First-principles data

Calculations on strontium and tungsten co-doped tetragonal-phase HfO2 (P42/nmc), at 6.25% and 6.25% of cation sites, respectively (fully relaxed, single Hf28Sr2W2O64 SQS) with DFT-HSE06 (remark: not checked against measurements; the tetragonal cell is distorted, and is tetragonal only on average) yield a shortest lattice parameter of the pseudocubic cell of 5.127 Å, an intermediate pseudocubic lattice parameter of 5.141 Å and a max(a_pc, b_pc, c_pc) of 5.164 Å.

With PBEsol on HSE06 geometries, we obtain for the F-N pair (F(O)–N(O)) in monoclinic ZrO2 (P21/c, No. 14) (charge -1, spin 1/2, on the O site with 4 Zr at a mean 2.21 Å and the O site with 3 Zr at a mean 2.09 Å, about C1 symmetry, nucleus: Zr with 7 O at 2.08 to 2.26 Å, 3.24 Å from the atom with the most spin) (remark: hardly checked against measurements for such a metal; the orbital term is left out, and may be large; the isotropic part lacks core polarization) a ⁹¹Zr dipolar hyperfine term T (A∥ = a_iso + 2T) of -6.47 MHz.

Calculations on Pt at the Pb position (Pt(Pb)) in tetragonal PbTiO3 with r²SCAN with HSE06 band edges (remark: a further charge may be stable) yield a lowest stable charge state q of 0.00 e.

With DD-RSH-CAM, we obtain for vanadium at the Al position in ordered Ga0.75Al0.25P (P-43m, No. 215) (chemically ordered alloy) (remark: this method missed its lab check) a highest stable charge state of 0.00 e and a lowest stable charge state q of -1 e.

Calculations on interstitial oxygen near the Al2O3/Ge(001) heterointerface (0.6 Å into the Ge from interface 2, the lower (001) face of Ge against Al2O3, bonded to 2 Ge at charge 0, bonded to 1 Al + 2 Ge at charge -2, Fermi level at the VBM of Ge, against O2 molecules) with DFT-r2SCAN (remark: one site in one model; not converged with the cell's size; not checked against measurements) yield a defect formation energy in charge state 0 of -2.39 eV.

Calculations on a V_O–N pair near the orthorhombic Hf0.5Zr0.5O2(100)/amorphous Al2O3 heterointerface (0.7 Å from interface 1 on the amorphous Al2O3 side) with DFT-HSE06 (remark: one site in one model) yield an integrated spin density in charge state 0 of 1 μ_B, a d(N–Al), shortest bond of the N atom, q = 0 of 1.877 Å, a q_IAO(N), charge state 0 of -0.75 e and a max. Hirshfeld spin per atom (N, q = 0) of 0.70 μ_B.

Calculations on an interstitial Ag atom (Ag(i)) in wurtzite GaN (charge +2, spin 1/2, about Cs symmetry, nucleus: Ag with 5 N at 2.07 to 2.45 Å and 5 Ga at 2.35 to 2.57 Å, part of the defect, 2.07 Å from the atom with the most spin) with DFT-HSE06 (remark: transition-metal guests' couplings missed their lab check; the orbital term is left out, and may be large) yield an a_iso(¹⁰⁷Ag) of -26.0 MHz and a b(¹⁰⁷Ag) (A∥ = a + 2b) of -16.2 MHz.

With TASK on r²SCAN geometries, we obtain for heavily doped CdTe (F-43m) with 1.56% substitution of Te by Cl ([Cl] = 2.3×10²⁰ cm⁻³) (ordered neutral dopants, r2SCAN+rVV10 lattice parameters of the pristine host, spin-orbit coupling neglected) (remark: the same calculation in HSE06 missed its lab check) an absorption-edge blueshift of the pristine host in the rigid-band approximation (RBA) at equivalent electron doping of 0.731 eV, a m*_e,opt of the undoped host in the RBA at matched carrier density of 0.298 m0 and an unscreened ħω_p (undoped host, rigid bands, same electron concentration) of 1.02 eV.

Calculations on gaseous Ti(CF3)Cl3 (name: trichloro(trifluoromethyl)titanium) with G0W0@ωB97X-D3(BJ)//ωB97X-D3(BJ) (remark: not checked against measurements) yield a vertical ionization energy from occupied level 1 (counted from the HOMO, degenerate levels as one) of 11.6 eV, a vertical ionization energy from occupied level 2 (counted from the HOMO, degenerate levels as one) of 12.3 eV, a vertical ionization energy from occupied level 3 (counted from the HOMO, degenerate levels as one) of 12.8 eV, a vertical ionization energy from occupied level 4 (counted from the HOMO, degenerate levels as one) of 13.2 eV, a vertical ionization energy from occupied level 5 (counted from the HOMO, degenerate levels as one) of 13.3 eV and a vertical ionization energy from occupied level 6 (counted from the HOMO, degenerate levels as one) of 13.8 eV.

With r²SCAN+rVV10 on rescaled rev-vdW-DF2 geometries, we obtain for outward diffusion of F at the Si/Ti-terminated C54-TiSi2(131) surface (axes a < b < c, the most weakly bound atom of an adsorbed layer of 5.4 F atoms/nm² (4 per cell), with the others left on the surface, from its most stable site 2.15 to 4.3 Å deep to that up to 2.15 Å deep) (remark: not checked against measurements; metastable, as a structure with a displaced host atom lies lower; the saddle leads to a state with a displaced host atom) an overall activation energy (no ZPE) of 1.36 eV.

Calculations on an O atom (bonded to 3 In; 2.98 Å from the defect) at an O vacancy holding one H (charge +1; as H on metal; the missing O was bonded to 2 In and 2 Zn; nearest metals Zn at 1.9 Å, In at 2.3 Å, Zn at 2.6 Å, In at 2.7 Å and Zn at 3.1 Å) in indium zinc oxide (amorphous, 1 In per 2 Zn) with DFT-r2SCAN (remark: not checked against measurements; a learned potential made the glass; without the cell's charged background, about 0.2 eV higher per unit of positive charge; with the core hole its sign may differ) yield an initial-state chemical shift of the O 1s binding energy from its mean in the defect-free film of -0.39 eV and an initial-state O 1s core-level binding energy shift relative to the same atom in the defect-free structure of 0.09 eV.

With r²SCAN+rVV10, we obtain for the band of the rock of CH3 bonded to N (mixed with the N-C stretch of CH3 bonded to N; the highest in wavenumber of 4 such; one mode per cell) at the reacting site after the step SiMe3(NMe2) → SiMe3* + NMe2* on clean hexagonal La2O3(0001) (computational cell 1.2 nm² in area) (remark: the product may have lower forms) a share of the assigned vibration in the band of 72 %.

Calculations on NiF2* dissociation to NiF* and F* on NiSi(010) with mixed Ni/Si termination (indexed with b < a < c) with optB88-vdW//rev-vdW-DF2 (remark: the same calculation in rev-vdW-DF2 missed its lab check) yield an E_a from the adsorbed reactant of 0.10 eV.

Calculations on the IrO(CH2CHCH2)* fragmentation step giving IrO* + CH2CHCH2* on an Ir(100) slab with harmonic transition-state theory on rev-vdW-DF2 (remark: this method missed its lab check on barriers; DFT didn't follow the whole path) yield a decadic logarithm of the forward rate coefficient in s⁻¹ at 200 °C of 2.7, a decadic logarithm of the forward rate coefficient in s⁻¹ at 300 °C of 4.4, a decadic logarithm of the forward rate coefficient in s⁻¹ at 400 °C of 5.6 and a lg(k_rev/s⁻¹) at 300 °C, site-normalised, unit coverages of -4.3.

Calculations on gaseous LaH(iPr)2⁻ (doublet, rearranged, anion of: hydridodiisopropyllanthanum) with ωB97X-D3(BJ) yield a zero-point vibrational energy of 5.046 eV.

Calculations on Ag_i in CDO (SiCOH), CH3/Si = 2/3 (charge state 0, averaged over cells) with DFT-r2SCAN (remark: the glass is a bond-switching model) yield a Bader charge on the silver (Ag) atom before migration of 0.08 e, a total magnetic moment in the initial state of migration of 1 μ_B, a distance between Ag and the closest neighboring atom in the initial configuration for migration of 2.80 Å and an initial-state strain energy of the glass matrix for migration of 0.01 eV.